Relaxed structures from a DFT study of a Ga vacancy near the interface of Al2SiO5 on GaN(0001)

They can include metastable forms and reference structures, such as a clean host or a free molecule. Learned potentials proposed many of the starting structures, and made any amorphous part.

A periodic cell (Al30Ga74H4N75O76Si15, charge +3), relaxed in r2SCAN:
274
Lattice="11.4785 0 0 -0.4415 11.47 0 0.5053 -0.5656 23.5528" pbc="T T T"
N 3.602 0.961 0.046
N 4.963 6.311 0.013
N 0.491 1.69 0.094
N 2.713 3.996 0.117
N 8.088 5.564 0.101
N 10.293 7.862 0.088
N 7.239 8.602 0.067
N 1.004 10.158 0.055
N 9.392 10.882 0.1
Ga 8.467 0.725 0.517
Ga 5.408 1.516 0.481
Ga 3.625 7.569 0.529
Ga 7.594 3.751 0.575
Ga 4.523 4.538 0.591
Ga 1.433 5.332 0.644
Ga 9.886 6.026 0.628
Ga 6.696 6.833 0.638
Ga 5.864 9.85 0.566
Ga 2.821 10.594 0.595
Ga 2.262 2.228 0.712
Ga 10.724 3.028 0.692
Ga 0.591 8.36 0.672
Ga 8.938 9.091 0.732
Ga -0.322 11.402 0.729
N 8.473 0.712 2.504
N 5.407 1.481 2.491
N 3.607 7.611 2.545
N 2.305 2.24 2.648
N 10.706 3.016 2.635
N 7.609 3.767 2.556
N 4.521 4.537 2.591
N 1.439 5.332 2.616
N 9.827 6.065 2.601
N 6.718 6.83 2.618
N 0.557 8.372 2.614
N 5.849 9.905 2.553
N 2.757 10.663 2.569
N 0.095 -0.054 2.656
N 8.935 9.124 2.662
Ga 4.925 6.343 3.15
Ga 6.717 0.216 3.172
Ga 3.653 0.966 3.197
Ga 8.926 2.489 3.18
Ga 5.842 3.26 3.168
Ga 2.764 4.041 3.216
Ga 11.157 4.803 3.232
Ga 8.048 5.552 3.192
Ga 1.882 7.109 3.235
Ga 10.271 7.85 3.235
Ga 7.149 8.613 3.214
Ga 4.072 9.383 3.17
Ga 1.003 10.155 3.239
Ga 9.35 10.923 3.228
Ga 0.543 1.734 3.264
N 6.713 0.215 5.152
N 3.632 0.989 5.172
N 0.558 1.749 5.221
N 8.942 2.49 5.15
N 5.836 3.285 5.169
N 2.782 4.064 5.228
N 11.164 4.809 5.191
N 8.028 5.56 5.188
N 4.887 6.389 5.164
N 1.855 7.128 5.202
N 10.252 7.87 5.194
N 7.124 8.591 5.213
N 4.048 9.414 5.161
N 0.977 10.174 5.195
N 9.351 10.916 5.184
Ga 4.555 4.609 5.742
Ga 6.652 6.796 5.739
Ga 11.559 -0.036 5.815
Ga 8.479 0.719 5.795
Ga 5.39 1.491 5.774
Ga 2.327 2.272 5.823
Ga 10.703 3.025 5.795
Ga 7.622 3.75 5.762
Ga 1.445 5.344 5.816
Ga 9.821 6.076 5.76
Ga 3.587 7.669 5.827
Ga 0.531 8.402 5.826
Ga 8.899 9.127 5.79
Ga 5.81 9.901 5.784
Ga 2.732 10.689 5.819
N 5.376 1.496 7.74
N 7.646 3.717 7.726
N 9.831 6.07 7.706
N 5.745 9.843 7.746
N 11.529 -0.019 7.78
N 8.467 0.701 7.753
N 2.362 2.333 7.811
N 10.729 3.052 7.755
N 4.747 4.804 7.844
N 1.518 5.424 7.779
N 6.452 6.572 7.841
N 0.538 8.416 7.785
N 8.84 9.086 7.753
N 2.716 10.681 7.795
Ga 8.143 5.457 8.332
Ga 10.239 7.859 8.332
Ga 6.693 0.187 8.362
Ga 3.631 0.977 8.419
Ga 0.542 1.764 8.398
Ga 8.988 2.466 8.387
Ga 5.931 3.2 8.394
Ga 11.206 4.837 8.378
Ga 2.003 7.244 8.395
Ga 7.072 8.639 8.422
Ga 3.957 9.248 8.364
Ga 0.935 10.21 8.428
Ga 9.323 10.891 8.417
Ga 2.771 4.141 8.451
N 5.418 5.86 8.514
N 5.249 6.026 9.769
N 8.112 5.55 10.229
N 10.22 7.847 10.241
N 6.712 0.233 10.288
N 8.968 2.518 10.346
N 5.849 3.267 10.313
N 11.211 4.828 10.323
N 7.107 8.626 10.344
N 4.064 9.335 10.314
N 3.624 0.985 10.409
N 0.503 1.748 10.354
N 2.756 4.096 10.377
N 1.93 7.194 10.361
N 0.909 10.235 10.423
N 9.29 10.897 10.383
Ga 6.798 6.825 10.819
Ga 2.257 2.286 10.915
Ga 7.632 3.806 10.884
Ga 9.859 6.088 10.882
Ga 0.459 8.399 10.858
Ga 8.446 0.747 10.98
Ga 5.414 1.463 10.957
Ga 10.715 3.068 10.987
Ga 4.512 4.44 11.048
Ga 1.463 5.424 11.01
Ga 8.91 9.08 11.012
Ga 5.795 9.933 10.973
Ga 2.733 10.662 10.961
Ga 11.448 -0.001 11.06
Ga 3.259 8.059 11.554
O 6.582 6.31 12.533
H 9.074 8.77 12.494
O 0.551 8.013 12.622
O 2.958 9.735 12.615
O 7.532 3.823 12.712
O 9.722 5.678 12.694
O 5.743 10.407 12.709
O 8.28 1.059 12.847
O 5.44 1.816 12.789
O 2.166 2.149 12.756
O 10.989 0.406 12.894
O 11.042 3.174 12.88
O 4.157 4.168 12.854
O 1.189 5.399 12.891
O 3.546 6.979 12.964
Al 7.079 2.258 13.428
Al 0.543 1.79 13.523
Al 11.086 4.847 13.495
Al 8.115 5.401 13.527
Al 3.799 1.969 13.575
Al 9.417 0.151 13.928
Al 2.199 6.441 13.945
O 8.007 10.045 14.027
O 3.436 0.398 14.107
Si 0.312 8.609 14.089
O 0.972 10.082 14.148
Si 2.605 10.337 14.135
Al 6.136 6.956 14.17
Si 6.3 10.053 14.17
Si 4.296 4.552 14.432
O 7.911 6.965 14.496
O 10.326 8.478 14.639
O 5.821 8.575 14.566
O 5.572 5.419 14.811
O 8.783 4.457 14.851
Al 8.632 8.533 14.899
O 4.042 3.008 15.043
O 1.139 7.458 14.995
O 7.076 2.421 15.095
O 3.002 5.33 15.133
O 0.803 1.728 15.182
O 6.401 -0.368 15.324
O 11.212 5.208 15.262
O 9.677 0.719 15.504
O 3.188 9.733 15.5
Si 9.784 4.712 16.021
Al 11.548 6.754 16.432
Al 1.106 0.731 16.503
O 8.465 9.171 16.461
Si 6.726 2.514 16.609
O 0.736 10.489 16.727
Al 3.627 2.402 16.806
O 10.157 3.307 16.79
O 5.352 1.644 16.936
O 9.69 6.087 16.926
Al 6.146 -0.068 16.989
O 2.815 0.83 17.008
O 1.919 3.418 17.028
Al 2.842 5.031 17.009
Al 2.794 10.469 17.047
Al 9.532 1.329 17.085
O 6.829 3.925 17.316
O 1.481 6.147 17.361
O 7.69 1.413 17.491
O 11.212 8.118 17.471
Al 0.306 3.18 17.629
O 3.894 6.55 17.644
O 4.153 3.91 17.667
O 6.727 6.768 17.79
O 11.417 1.348 17.852
Si 0.478 9.428 17.932
Si 8.264 9.646 17.945
O 6.679 10.162 18.032
O 4.327 10.718 17.957
O 2.116 9.052 18.093
O 9.497 -0.329 18.246
Al 8.468 6.677 18.255
Al 2.415 7.317 18.398
Si 5.299 6.832 18.51
Al 5.651 4.092 18.611
O 8.577 8.365 18.879
O 11.388 4.101 19.044
O 9.255 2.51 19.177
Al 5.316 9.877 19.151
O 11.409 10.233 19.19
Al 10.869 0.154 19.27
O 8.881 5.253 19.268
O 4.849 8.208 19.251
Al 7.638 1.807 19.465
Si 9.849 4.03 19.567
O 5.344 5.56 19.57
O 6.243 2.831 19.664
O 2.083 6.973 20.013
O 7.297 0.241 20.145
O 10.729 0.922 20.925
O 5.391 10.026 20.969
O 10.227 3.748 21.198
O 1.771 -0.347 21.333
O 7.829 2.261 21.336
O 1.473 2.584 21.336
O 2.352 4.748 21.322
O 9.397 7.232 21.345
O 6.33 7.525 21.349
O 4.669 2.695 21.444
O 2.935 9.073 21.363
O 8.069 9.791 21.364
Si 6.305 3.023 21.527
O 6.708 4.574 21.527
Al 5.63 5.912 21.521
O 0.351 6.052 21.499
Si 2.384 6.383 21.48
O 4.026 6.717 21.535
O 0.229 8.666 21.472
Si 6.81 10.773 21.46
Al 0.513 4.237 21.59
Al 4.604 8.465 21.558
Al 9.538 2.146 21.658
Al 7.939 8.088 21.708
Al 0.877 1.018 21.788
Al 3.097 3.242 21.814
Si 1.522 9.611 21.824
Si 10.888 7.322 21.878
H 4.041 0.399 22.578
H 8.537 5.018 22.632
H 9.897 10.233 22.633
N 7.196 -0.34 23.245
N 6.352 2.719 23.435
N 2.313 6.551 23.395
N 9.503 1.941 23.513
N 11.703 4.189 23.533
N 4.638 8.781 23.504

A periodic cell (Al30Ga74H4N75O76Si15, charge +3), relaxed in r2SCAN:
274
Lattice="11.4785 0 0 -0.4415 11.47 0 0.5053 -0.5656 23.5528" pbc="T T T"
N 3.588 0.915 0.04
N 4.975 6.273 0.007
N 0.466 1.658 0.07
N 2.694 3.956 0.102
N 8.078 5.552 0.101
N 10.287 7.841 0.089
N 7.241 8.6 0.068
N 0.997 10.128 0.058
N 9.383 10.865 0.094
Ga 8.463 0.724 0.492
Ga 5.387 1.484 0.487
Ga 7.576 3.731 0.548
Ga 3.639 7.529 0.528
Ga 10.688 3 0.649
Ga 4.507 4.503 0.571
Ga 1.421 5.293 0.637
Ga 9.879 6.002 0.623
Ga 6.699 6.824 0.629
Ga 5.854 9.832 0.562
Ga 2.821 10.545 0.587
Ga 2.241 2.181 0.684
Ga 0.592 8.326 0.667
Ga 8.941 9.076 0.733
Ga -0.328 11.373 0.718
N 8.479 0.691 2.491
N 5.399 1.436 2.484
N 7.602 3.747 2.54
N 2.294 2.179 2.623
N 10.695 2.98 2.61
N 4.509 4.48 2.563
N 1.435 5.294 2.613
N 9.824 6.036 2.603
N 6.723 6.807 2.615
N 3.629 7.553 2.562
N 0.576 8.321 2.618
N 5.856 9.877 2.552
N 2.766 10.605 2.571
N -0.34 11.371 2.646
N 8.952 9.095 2.664
Ga 5.838 3.213 3.134
Ga 4.946 6.262 3.13
Ga 6.724 0.19 3.157
Ga 3.649 0.915 3.183
Ga 0.528 1.694 3.243
Ga 8.916 2.47 3.168
Ga 2.749 3.979 3.173
Ga 11.148 4.765 3.216
Ga 8.046 5.529 3.19
Ga 1.902 7.059 3.244
Ga 10.286 7.815 3.234
Ga 7.162 8.594 3.202
Ga 4.091 9.334 3.167
Ga 1.01 10.112 3.23
Ga 9.355 10.9 3.217
N 6.732 0.194 5.136
N 8.923 2.486 5.143
N 5.839 3.21 5.124
N 3.635 0.915 5.16
N 0.534 1.694 5.204
N 2.743 3.964 5.169
N 11.155 4.773 5.184
N 8.026 5.554 5.207
N 4.944 6.221 5.15
N 1.926 7.062 5.241
N 10.293 7.833 5.199
N 7.158 8.587 5.198
N 4.095 9.33 5.178
N 0.997 10.117 5.194
N 9.367 10.895 5.179
Ga 4.505 4.442 5.724
Ga 6.656 6.813 5.725
Ga 11.579 -0.093 5.819
Ga 8.496 0.706 5.779
Ga 5.389 1.439 5.769
Ga 2.305 2.179 5.803
Ga 10.69 2.985 5.778
Ga 7.588 3.741 5.758
Ga 1.45 5.263 5.788
Ga 9.824 6.048 5.773
Ga 3.719 7.54 5.758
Ga 0.585 8.343 5.824
Ga 8.946 9.104 5.775
Ga 5.848 9.896 5.773
Ga 2.761 10.607 5.798
N 8.514 0.729 7.738
N 5.359 1.498 7.728
N 10.683 3.004 7.738
N 7.495 3.778 7.724
N 1.528 5.256 7.75
N 9.803 6.057 7.729
N 8.957 9.099 7.747
N 5.849 9.955 7.741
N 11.585 -0.098 7.797
N 2.305 2.195 7.787
N 6.365 6.914 7.831
N 3.997 7.471 7.85
N 0.654 8.332 7.792
N 2.758 10.594 7.782
Ga 6.735 0.297 8.335
Ga 5.636 3.356 8.285
Ga 2.898 3.979 8.341
Ga 8.034 5.513 8.32
Ga 3.634 0.922 8.407
Ga 0.511 1.713 8.387
Ga 8.911 2.517 8.369
Ga 11.181 4.764 8.354
Ga 1.942 7.008 8.415
Ga 10.313 7.829 8.362
Ga 7.19 8.754 8.384
Ga 9.368 10.907 8.423
N 5.124 6.924 8.503
Ga 4.135 9.461 8.455
Ga 1 10.139 8.485
N 5.066 6.658 9.762
N 6.728 0.287 10.249
N 8.097 5.578 10.211
N 0.492 1.717 10.348
N 8.939 2.539 10.326
N 5.789 3.352 10.275
N 2.771 4.037 10.35
N 11.191 4.778 10.296
N 1.91 7.068 10.309
N 10.327 7.838 10.295
N 7.169 8.661 10.297
N 3.64 0.928 10.387
N 4.098 9.357 10.38
N 9.317 10.893 10.401
N 0.989 10.19 10.498
Ga 7.593 3.828 10.846
Ga 6.817 6.858 10.794
Ga 5.406 1.472 10.934
Ga 2.263 2.197 10.887
Ga 9.865 6.064 10.853
Ga 5.867 9.961 10.933
Ga 8.455 0.758 10.972
Ga 10.696 3.033 10.987
Ga 1.439 5.313 10.978
Ga 0.586 8.347 10.955
Ga 8.958 9.069 11.014
Ga 11.492 -0.037 11.064
Ga 3.578 7.632 11.066
Ga 4.437 4.265 11.207
Ga 2.801 10.624 11.167
O 6.648 6.352 12.518
H 9.002 8.615 12.464
O 5.99 10.53 12.603
O 2.218 2.093 12.739
O 7.519 3.845 12.683
O 9.755 5.665 12.67
O 3.613 6.912 12.728
O 1.023 8.147 12.737
O 8.359 1.121 12.827
O 5.435 1.858 12.772
O 11.081 0.377 12.899
O 11.087 3.163 12.877
O 1.17 5.437 12.855
O 3.29 10.269 12.896
O 4.1 4.109 12.991
Al 7.103 2.268 13.42
Al 0.598 1.785 13.533
Al 11.102 4.836 13.505
Al 8.142 5.419 13.489
Al 3.838 2.19 13.646
Al 2.188 6.616 13.765
Al 9.49 0.18 13.883
O 8.118 10.079 13.961
Al 6.242 7.044 14.143
Si 6.426 10.108 14.07
Si 0.547 8.765 14.172
O 8.021 7.038 14.443
O 5.838 8.658 14.438
O 10.472 8.763 14.403
O 1.291 10.167 14.43
Si 2.852 10.705 14.388
Si 4.284 4.709 14.528
O 3.451 0.803 14.579
O 8.78 4.481 14.833
O 5.589 5.56 14.789
Al 8.802 8.598 14.799
O 7.079 2.409 15.083
O 2.977 5.518 15.11
O 1.189 7.503 15.053
O 6.479 -0.301 15.185
O 0.805 1.744 15.197
O 4.071 3.198 15.182
O 11.191 5.251 15.266
O 9.726 0.75 15.452
O 3.536 10.229 15.851
Si 9.752 4.751 16.03
Al 0.099 6.751 16.427
O 8.544 9.185 16.364
Al 1.067 0.839 16.588
Si 6.672 2.435 16.593
Al 5.614 -0.381 16.678
Al 3.628 2.418 16.847
O 5.305 1.518 16.863
O 10.104 3.372 16.851
O 9.654 6.122 16.927
O 0.758 10.591 16.872
Al 9.494 1.334 17.014
O 1.784 3.516 17.018
Al 2.776 5.062 17.035
O 6.611 3.897 17.221
O 2.697 0.976 17.303
O 11.139 8.176 17.329
O 1.448 6.196 17.436
Al 2.648 10.629 17.404
O 7.781 1.603 17.528
Al 11.703 3.247 17.724
O 3.877 6.613 17.713
O 6.689 6.786 17.734
O 4.026 3.913 17.785
Si 8.132 9.682 17.799
O 6.519 10.124 17.757
O 11.299 1.391 17.884
Si 0.372 9.427 17.955
O 9.376 -0.304 18.182
Al 8.413 6.729 18.226
O 2.003 9.057 18.196
O 4.202 10.8 18.224
Si 5.311 6.907 18.542
Al 2.402 7.341 18.471
Al 5.593 4.102 18.616
O 8.452 8.442 18.799
O 11.305 4.113 19.175
Al 5.441 10.067 19.232
O 11.227 10.174 19.208
Al 10.734 0.128 19.256
O 8.81 5.308 19.269
O 4.955 8.307 19.305
Al 7.538 1.719 19.393
O 9.156 2.541 19.466
O 6.203 2.816 19.648
O 5.388 5.596 19.574
Si 9.747 4.093 19.676
O 7.11 0.062 19.959
O 2.07 6.959 20.07
O 10.671 0.887 20.907
O 5.353 10.028 21.097
O 1.742 -0.379 21.312
O 1.408 2.562 21.321
O 10.113 3.817 21.306
O 2.329 4.717 21.326
O 9.389 7.28 21.322
O 7.656 1.952 21.359
O 4.612 2.599 21.434
O 6.356 7.491 21.367
O 2.931 9.038 21.383
O 8.051 9.845 21.358
Al 9.431 2.137 21.535
Si 6.241 2.923 21.518
O 6.697 4.468 21.521
Al 5.672 5.868 21.509
O 0.299 6.022 21.5
Si 2.416 6.345 21.51
O 4.052 6.671 21.534
Al 4.613 8.431 21.524
O 0.227 8.644 21.472
Si 6.766 10.796 21.481
Al 0.459 4.225 21.576
Al 7.936 8.128 21.708
Al 0.822 0.981 21.758
Al 3.048 3.193 21.798
Si 1.519 9.585 21.824
Si 10.876 7.309 21.875
H 4.041 0.347 22.571
H 8.55 5.003 22.632
H 9.893 10.216 22.627
N 7.186 -0.352 23.266
N 9.468 1.932 23.442
N 6.32 2.683 23.438
N 2.319 6.514 23.398
N 11.693 4.167 23.536
N 4.636 8.732 23.513

A periodic cell (Al30Ga74H4N75O76Si15, charge +4, net moment 1 μB), relaxed in r2SCAN:
274
Lattice="11.4785 0 0 -0.4415 11.47 0 0.5053 -0.5656 23.5528" pbc="T T T"
N 3.615 0.936 0.042
N 8.101 5.543 0.04
N 10.322 7.844 0.046
N 1.038 10.144 0.026
N 0.5 1.673 0.057
N 2.717 3.965 0.093
N 9.424 10.874 0.064
N 4.977 6.286 0.372
Ga 8.506 0.731 0.47
Ga 5.419 1.472 0.486
Ga 7.594 3.719 0.512
Ga 3.597 7.608 0.518
Ga 5.921 9.849 0.543
Ga 10.718 3.009 0.634
Ga 4.496 4.439 0.642
Ga 1.45 5.304 0.632
Ga 9.91 6.005 0.594
Ga 6.8 6.852 0.606
Ga 0.607 8.351 0.649
Ga 2.839 10.59 0.595
Ga 2.264 2.193 0.692
Ga 8.971 9.086 0.682
Ga -0.295 11.387 0.7
N 8.502 0.687 2.466
N 5.426 1.439 2.486
N 7.63 3.736 2.503
N 3.604 7.608 2.51
N 5.884 9.882 2.523
N 2.316 2.2 2.63
N 10.721 2.984 2.589
N 4.523 4.479 2.608
N 1.451 5.298 2.595
N 9.849 6.039 2.563
N 6.772 6.818 2.579
N 0.573 8.345 2.585
N 8.967 9.1 2.618
N 2.777 10.636 2.556
N -0.317 11.381 2.628
Ga 4.946 6.324 3.036
Ga 8.947 2.459 3.144
Ga 5.878 3.215 3.139
Ga 8.079 5.508 3.149
Ga 4.106 9.372 3.149
Ga 6.753 0.192 3.154
Ga 3.671 0.934 3.191
Ga 0.55 1.698 3.236
Ga 2.753 3.995 3.199
Ga 11.162 4.765 3.202
Ga 1.884 7.074 3.212
Ga 10.291 7.82 3.21
Ga 7.189 8.607 3.181
Ga 1.027 10.121 3.227
Ga 9.379 10.899 3.196
N 4.908 6.362 4.981
N 6.744 0.193 5.136
N 8.97 2.439 5.112
N 5.873 3.247 5.134
N 8.053 5.507 5.146
N 4.088 9.383 5.125
N 3.656 0.944 5.164
N 0.573 1.694 5.197
N 2.779 4.009 5.209
N 11.157 4.758 5.167
N 1.863 7.069 5.167
N 10.277 7.824 5.173
N 7.162 8.582 5.187
N 1.011 10.119 5.186
N 9.387 10.875 5.159
Ga 4.56 4.594 5.569
Ga 6.66 6.778 5.569
Ga 7.663 3.69 5.749
Ga 3.637 7.599 5.708
Ga 11.596 -0.095 5.805
Ga 8.516 0.675 5.779
Ga 5.41 1.468 5.763
Ga 2.339 2.21 5.796
Ga 10.719 2.966 5.775
Ga 1.438 5.288 5.776
Ga 9.827 6.039 5.753
Ga 0.56 8.348 5.819
Ga 8.946 9.093 5.767
Ga 5.835 9.884 5.76
Ga 2.768 10.633 5.812
N 5.438 4.991 7.439
N 6.309 5.882 7.432
N 3.494 7.72 7.643
N 8.527 0.636 7.741
N 5.384 1.525 7.726
N 10.752 2.956 7.738
N 7.742 3.594 7.717
N 1.429 5.29 7.743
N 9.792 6.036 7.71
N 8.942 9.07 7.738
N 5.813 9.9 7.734
N 11.593 -0.118 7.783
N 2.338 2.202 7.783
N 0.558 8.348 7.786
N 2.761 10.632 7.792
Ga 8.106 5.364 8.339
Ga 6.729 0.26 8.353
Ga 3.669 0.927 8.44
Ga 0.528 1.65 8.408
Ga 9.03 2.383 8.407
Ga 5.981 3.231 8.404
Ga 11.105 4.75 8.366
Ga 1.868 7.056 8.434
Ga 10.273 7.802 8.387
Ga 9.401 10.868 8.438
Ga 2.417 3.918 8.535
Ga 7.23 8.928 8.48
Ga 4.078 9.359 8.466
Ga 1.007 10.124 8.486
N 8.063 5.526 10.224
N 6.712 0.217 10.27
N 5.809 3.264 10.308
N 11.162 4.743 10.307
N 1.878 7.053 10.349
N 10.288 7.8 10.313
N 7.127 8.566 10.305
N 3.643 0.906 10.396
N 0.501 1.671 10.36
N 8.958 2.463 10.358
N 2.717 3.993 10.391
N 4.059 9.297 10.397
N 9.306 10.832 10.407
N 0.971 10.161 10.495
N 4.91 6.256 10.682
Ga 2.275 2.154 10.932
Ga 7.609 3.765 10.891
Ga 9.83 6.028 10.88
Ga 6.738 6.766 10.877
Ga 8.442 0.689 11.009
Ga 5.405 1.447 10.966
Ga 10.702 2.988 11.008
Ga 1.401 5.318 11.024
Ga 0.554 8.326 10.981
Ga 8.926 9.011 11.049
Ga 5.804 9.894 10.959
Ga 11.479 -0.083 11.083
Ga 4.487 4.446 11.108
Ga 2.792 10.589 11.146
Ga 3.568 7.574 11.193
H 8.956 8.648 12.521
O 6.022 10.391 12.637
O 7.528 3.824 12.716
O 9.764 5.649 12.698
O 6.84 6.43 12.664
O 5.451 1.812 12.801
O 2.213 2.054 12.766
O 0.866 8.162 12.782
O 11.058 0.347 12.909
O 8.348 1.067 12.858
O 11.092 3.136 12.885
O 4.103 4.113 12.92
O 1.142 5.443 12.884
O 3.293 10.373 12.888
O 3.499 7.111 12.95
Al 7.109 2.242 13.44
Al 0.588 1.746 13.535
Al 11.098 4.802 13.524
Al 8.168 5.426 13.528
Al 3.852 2.201 13.625
Al 9.485 0.145 13.936
Al 2.094 6.639 13.852
Si 6.418 10.067 14.139
O 8.103 10.062 14.067
Si 0.488 8.817 14.22
Al 6.31 7.031 14.291
O 1.287 10.203 14.422
Si 2.84 10.752 14.383
Si 4.232 4.727 14.454
O 10.433 8.901 14.534
O 3.46 0.848 14.635
O 8.087 7.012 14.618
O 5.872 8.632 14.603
O 8.76 4.44 14.85
O 5.522 5.569 14.803
Al 8.786 8.611 14.929
O 7.117 2.337 15.108
O 4.058 3.22 15.141
O 2.892 5.468 15.078
O 1.095 7.538 15.117
O 6.44 -0.31 15.215
O 0.752 1.688 15.197
O 11.183 5.211 15.283
O 9.71 0.705 15.516
O 3.5 10.233 15.842
Si 9.743 4.714 16.03
Al 11.52 6.733 16.48
O 8.498 9.14 16.51
Al 0.968 0.761 16.576
Si 6.64 2.412 16.59
Al 5.524 -0.337 16.67
Al 3.516 2.378 16.746
O 10.066 3.329 16.846
O 5.252 1.522 16.86
O 1.733 3.467 16.911
Al 2.703 5.014 16.929
O 9.663 6.089 16.932
O 0.67 10.514 16.872
Al 9.444 1.342 17.055
O 6.542 3.893 17.167
O 2.611 0.928 17.272
O 1.427 6.162 17.432
Al 2.565 10.598 17.369
O 3.855 6.585 17.476
O 6.727 6.832 17.521
O 11.072 8.106 17.474
O 7.739 1.65 17.598
Al 11.683 3.212 17.677
O 3.916 3.862 17.744
O 11.272 1.374 17.899
Si 8.094 9.702 17.921
O 6.499 10.203 17.892
Si 0.324 9.388 18.011
O 9.356 -0.304 18.241
Al 8.418 6.763 18.171
Si 5.298 6.906 18.218
O 1.969 9.025 18.187
O 4.117 10.784 18.204
Al 2.437 7.314 18.393
Al 5.477 4.039 18.507
O 8.354 8.423 18.917
O 11.326 4.195 19.067
O 4.87 8.202 19.096
Al 5.275 9.9 19.136
Al 10.719 0.144 19.286
O 8.782 5.348 19.272
O 5.382 5.628 19.306
O 11.214 10.184 19.251
O 9.228 2.613 19.438
Al 7.567 1.934 19.458
Si 9.801 4.17 19.634
O 6.153 2.954 19.69
O 2.24 6.945 20.02
O 7.419 0.372 20.238
O 10.692 0.942 20.914
O 5.482 10.024 20.933
Al 5.602 6.03 21.005
O 1.762 -0.349 21.292
O 1.439 2.586 21.31
O 10.213 3.9 21.26
O 2.435 4.714 21.314
O 9.479 7.239 21.276
O 6.39 7.544 21.256
O 3.008 9.128 21.335
O 7.727 2.494 21.388
O 0.319 8.639 21.43
O 8.146 9.831 21.357
Al 9.474 2.234 21.515
O 4.6 2.404 21.46
O 0.458 6.06 21.476
Si 2.43 6.343 21.492
Si 6.879 10.803 21.454
Si 6.146 3.002 21.577
Al 0.536 4.236 21.574
O 4.105 6.723 21.606
Al 8.014 8.115 21.591
Al 4.647 8.517 21.609
Al 0.842 1.008 21.745
O 6.148 4.619 21.738
Al 3.095 3.164 21.79
Si 10.958 7.317 21.842
Si 1.574 9.624 21.796
H 4.075 0.403 22.573
H 8.62 5.008 22.572
H 9.926 10.237 22.596
N 7.225 -0.352 23.239
N 9.501 1.943 23.417
N 2.339 6.534 23.381
N 6.312 2.686 23.468
N 11.73 4.181 23.514
N 7.783 8.033 23.533
N 4.681 8.787 23.507
